When YInSe2 (space group R-3m) is calculated with mBJ, the calculated E_g^dir − E_g (mBJ) is 0.78 eV.